Computed values

Task: estimate the optB88-vdW//rev-vdW-DF2 result for SiH$_{3}$OCH$_{3}$ on Si-terminated HfSi(210) (b < c < a setting) (remark: the same calculation in rev-vdW-DF2 missed its lab check on binding energies).
Answer: harmonic free energy of adsorption at 10 Pa (200 °C) -0.31 eV, harmonic free energy of adsorption at 10 Pa (300 °C) -0.04 eV and harmonic free energy of adsorption at 10 Pa (400 °C) 0.23 eV

Task: estimate the rev-vdW-DF2 result for the transition state for diffusion of F into the Si-terminated C49-TiSi2(021) surface (axes a < c < b, 1.2 F atoms/nm², between its most stable site on the surface and that up to 2.37 Å deep) (remark: the real surface would probably be partly covered by its own adatoms).
Answer: vibrational frequency of F in the fixed host (lower of two modes across the path) 260 cm⁻¹ and vibrational frequency of F in the fixed host (higher of two modes across the path) 321 cm⁻¹

Q: What does LAK on r2SCAN+rVV10 geometries give for Re-doped 2H-MoS$_{2}$ (P63/mmc) with 3.12% of Mo sites substituted (5.8×10²⁰ cm⁻³) (periodically doped bulk layered solid, neutral dopants, cell held at the pristine r2SCAN+rVV10 size and shape, no spin-orbit interaction) (remark: not checked against measurements)?
A: The share of the conduction band edge on Re is 6.5 % and the spin splitting of the conduction band edge (minority minus majority) is 0.026 eV.

Task: estimate the r2SCAN result for interstitial He diffusion in zircon (O$_{4}$SiZr) (path: the lowest for long-range travel along one line, charge 0) (remark: not checked against measurements).
Answer: lowest principal value of the saddle's elastic dipole less the ground state's orientation average (positive if it expands the crystal) -1.1 eV, middle principal value of the saddle's elastic dipole less the ground state's orientation average (positive if it expands the crystal) -0.4 eV and highest principal value of the saddle's elastic dipole less the ground state's orientation average (positive if it expands the crystal) 2.1 eV

Task: estimate the harmonic transition-state theory on RPBE//rev-vdW-DF2 result for the Al(CH$_{3}$O)Cl* → Al(CH$_{3}$O)* + Cl* step on Al-terminated D0₂₃-ZrAl$_{3}$(110).
Answer: log10 of the forward rate constant in s⁻¹ (200 °C) 4.8, log10 of the forward rate constant in s⁻¹ (300 °C) 6.2, log10 of the forward rate constant in s⁻¹ (400 °C) 7.1 and log10 of the backward rate constant in s⁻¹ (300 °C, per site at unit coverages) 11.3

Q: What does HSE06+rVV10 on r2SCAN+rVV10 geometries give for single Ga atom on freestanding 1T-ZrS$_{2}$ monolayer with two S vacancies at nearest sites on opposite faces (remark: the same calculation in r2SCAN+rVV10 missed its lab check; may not be converged; the empty opening is metastable)?
A: The energy relative to the free atom (at the transition state for passing through) is -2.14 eV and the energy relative to an adatom on the pristine sheet (at the transition state for passing through) is 0.28 eV.

Task: estimate the r2SCAN result for Zn$_\text{Ga}$ in CuAu-I ordered In$_{0.5}$Ga$_{0.5}$As (P-4m2) (alloy with ordered site occupancies, energetically preferred defect structure taken separately for each charge) (remark: not checked against measurements).
Answer: lowest principal value of the elastic dipole (positive if it expands the crystal) (charge -1, Fermi level at the valence band top) -1.3 eV, middle principal value of the elastic dipole (positive if it expands the crystal) (charge -1, Fermi level at the valence band top) -1.3 eV and highest principal value of the elastic dipole (positive if it expands the crystal) (charge -1, Fermi level at the valence band top) 0.8 eV

Q: What does optB88-vdW on rev-vdW-DF2 geometries give for an ordered monolayer of the alkene C13H24 (Si-H* + R-CH=CH2 → Si-CH2CH2R*, R = undec-10-enyl) on Si(111) surface whose outermost atoms are each bonded to one terminal H (packing density 5.21 molecules/nm², 2 per supercell) (remark: this kind of calculation missed its lab check; such changes were mostly too negative)?
A: The change in work function on coating (the step in the vacuum level, with no band bending) is -0.57 eV.

Task: estimate the TASK result for vacant Ga site near the interface of pseudomorphic Al$_{0.5}$Ga$_{0.5}$N on GaN(0001) (distance 1.6 Å into the Al$_{0.5}$Ga$_{0.5}$N from interface 1, Ga-face GaN(0001) against Al$_{0.5}$Ga$_{0.5}$N, site coordinated by 4 N) (remark: one site in one model; one charge is only metastable; a broken-symmetry spin state; the same calculation in HSE06 missed its lab check).
Answer: transition level above valence band of GaN (+1/0) -0.04 eV

Task: estimate the PBEsol ΔSCF on r2SCAN+rVV10 geometries result for a C atom (bonded to H, 2 C and Mo, and to Ru of the surface) of intact adsorbed Mo(C6H6)2 on Ru(0001) surface with a 1/4 ML p(2×2) oxygen adlayer in hcp hollow sites (adsorbed at a surface density of 0.99 × 10¹⁴ per cm²) (remark: not checked against measurements; partly dissociated, with a bond stretched by over 18%; at best metastable, as a reacted form is lower; a bond of the surface opens).
Answer: core-level C 1s binding-energy shift (relative to C bonded to H, 2 C and Mo in gaseous Mo(C6H6)2, after adding the adsorbate-free surface's work function) -0.19 eV

Q: What does r2SCAN+rVV10//rev-vdW-DF2 give for the reaction AlH(CH3)2* → AlH(CH3)* + CH3* on Al-terminated Al3Ti(110) precovered with 8.6 Br per nm² (1.4 nm² cell) (remark: the same calculation in rev-vdW-DF2 missed its lab check on clean surfaces' barriers; the layer has a lower arrangement that the search missed; the barrier may be far too high, as the path may not begin at the reactant's lowest pose; the surface itself rearranges; counts from the reactant's rearranged layer; may include a further rebuilding of the surface; only an estimate, as no saddle converged)?
A: The energy of the transition state relative to the gas-phase reactant is 0.51 eV.

Task: estimate the HSE06 result for S on N's site next to a vacancy of N in wurtzite AlN (P63mc) (charge +1, spin 1/2, about C1 symmetry, nucleus: N with 4 Al at 1.87 to 1.89 Å, 4.52 Å from the atom with the most spin).
Answer: principal ¹⁴N hyperfine value (smallest in size) 16.6 MHz, principal ¹⁴N hyperfine value (middle in size) 16.8 MHz, principal ¹⁴N hyperfine value (largest in size) 23.6 MHz and core-polarization part of the isotropic ¹⁴N hyperfine coupling -1.92 MHz

Q: What does DD-r2SCAN give for C$_\text{Si}$–C$_\text{Si}$ in β-N$_{4}$Si$_{3}$ (P6$_{3}$/m) (lowest-energy configuration for each charge state) (remark: not checked against measurements)?
A: The relaxation volume (charge +1, Fermi level at the valence band top) is -15.1 Å³ and the relaxation volume (charge +1, Fermi level at the conduction band bottom) is -12.8 Å³.

Task: estimate the HSE06 result for C on O's site next to Y on Al's site in alpha-Al2O3 (R-3c) (charge +3, spin 1/2, about C1 symmetry, nucleus: O with 4 Al at 1.84 to 1.96 Å, 2.52 Å from the atom with the most spin).
Answer: isotropic ¹⁷O hyperfine coupling a -15.0 MHz, axial ¹⁷O hyperfine coupling b (A∥ = a + 2b) -6.12 MHz, net spin on the atom (in its Voronoi cell) 0.035 electrons, net s spin on the atom (in its PAW sphere) 0.002 electrons and net p spin on the atom (in its PAW sphere) 0.027 electrons

Q: What does r2SCAN+rVV10//rev-vdW-DF2 give for Rh(hfac)(CO) adsorbed on Rh(100) (hfac: hexafluoroacetylacetonate) (remark: the same calculation in rev-vdW-DF2 missed its lab check)?
A: The formation energy (against Rh(s), CH4(g), H2O(g), HF(g) and H2(g)) is 9.42 eV.

Q: What does r2SCAN give for O on C's site next to Si on C's site in 4H-SiC (P63mc) (4H polytype, charge +2, on the C site with 4 Si at 1.88 to 1.90 Å and the C site with 4 Si at 1.89 Å) (remark: such values missed their lab check)?
A: The initial-state C 1s binding-energy shift from the perfect crystal (mean over 2 atoms 2.7 Å from the defect's centre) is 0.87 eV, the initial-state C 1s binding-energy shift from the perfect crystal (mean over 2 atoms 2.8 Å from the defect's centre) is 1.12 eV, the initial-state C 1s binding-energy shift from the perfect crystal (one atom 3.4 Å from the defect's centre) is 1.02 eV, the initial-state C 1s binding-energy shift from the perfect crystal (one atom 3.9 Å from the defect's centre) is 1.15 eV, the initial-state C 1s binding-energy shift from the perfect crystal (mean over 2 atoms 4.0 Å from the defect's centre) is 0.81 eV and the initial-state C 1s binding-energy shift from the perfect crystal (mean over 2 atoms 4.4 Å from the defect's centre) is 0.90 eV.